Q: What does r2SCAN give for rock-salt InSb ((001) plane strained biaxially by +1.5%) (remark: doubtful)?
A: The energy relative to the unstrained cell is 4.632 meV/atom.

Q: What does LDA give for a sheet of CdCl2 (+0.8% biaxial strain in its plane)?
A: The energy relative to the unstrained cell is 0.199 meV/atom and the mean in-plane stress, positive in tension is 0.352 N/m.

Q: What does PBEsol give for Nb2ZrHfO8 in Pm, #6 (+0.75% uniaxial strain parallel to [001])?
A: The energy relative to the unstrained cell is 0.226 meV/atom and the uniaxial stress, positive in tension is 1.219 GPa.

Task: estimate the PBE+D3(BJ) result for tetragonal SiS2 in I-42d (+1.5% biaxial strain in the (001) plane).
Answer: energy relative to the unstrained cell 0.692 meV/atom and mean in-plane stress, positive in tension 0.353 GPa

Q: What does PET-OMat-S (machine-learned potential) give for V2Nb4C3N3 in P3m1, #156 ((11-20) plane strained biaxially by +1%)?
A: The energy relative to the unstrained cell is 2.700 meV/atom and the mean in-plane stress, positive in tension is 4.011 GPa.

Task: estimate the PET-OMat-S (machine-learned potential) result for HfO2 in P4_2/nmc, #137 ((110) plane strained biaxially by -1.5%).
Answer: energy relative to the unstrained cell 6.303 meV/atom and mean in-plane stress, positive in tension -6.276 GPa

Q: What does PBEsol give for Zn3CdMg2O6 in P3m1, #156 (biaxially strained by +2.4% in the (11-20) plane, cell otherwise fixed) (remark: doubtful)?
A: The energy relative to the unstrained cell is 13.42 meV/atom.

Q: What does r2SCAN give for VTa3O8 in P2/m, #10 ((001) plane strained biaxially by -1%) (remark: doubtful)?
A: The energy relative to the unstrained cell is 1.596 meV/atom.

Task: estimate the MEAM (force field) result for CoFe3 in Cmmm, #65 (+3% uniaxial strain parallel to [010]).
Answer: energy relative to the unstrained cell 6.884 meV/atom and uniaxial stress, positive in tension 6.374 GPa

Q: What does PBE+D3(BJ) give for BeBr2 in Ibam (-3% uniaxial strain along [001])?
A: The energy relative to the unstrained cell is 3.655 meV/atom and the uniaxial stress, positive in tension is -1.398 GPa.

Task: estimate the GFN1-xTB (tight binding) result for spinel CdGa2O4 in Fd-3m (+2% uniaxial strain along [110], other dimensions held).
Answer: energy relative to the unstrained cell 1.896 meV/atom and uniaxial stress, positive in tension 2.417 GPa

Task: estimate the PET-OMat-S (machine-learned potential) result for K3As in Fm-3m, #225 ((110) plane strained biaxially by +2%).
Answer: energy relative to the unstrained cell 2.348 meV/atom and mean in-plane stress, positive in tension 0.522 GPa

Task: estimate the PBE result for LaSiGeTaO8 in I-4m2, #119 ((100) plane strained biaxially by +1.5%).
Answer: energy relative to the unstrained cell 6.956 meV/atom and mean in-plane stress, positive in tension 5.685 GPa

Q: What does AM05 give for Nb2AsP in Imm2, #44 ((001) plane strained biaxially by +1%)?
A: The energy relative to the unstrained cell is 3.429 meV/atom and the mean in-plane stress, positive in tension is 3.503 GPa.

Q: What does LDA give for cubic AlSb (-3% uniaxial strain parallel to [111])?
A: The energy relative to the unstrained cell is 7.637 meV/atom and the uniaxial stress, positive in tension is -2.857 GPa.

Task: estimate the rVV10 result for MoWTe4 in Pmma, #51 (-0.5% uniaxial strain parallel to [001]).
Answer: energy relative to the unstrained cell 0.226 meV/atom and uniaxial stress, positive in tension -0.546 GPa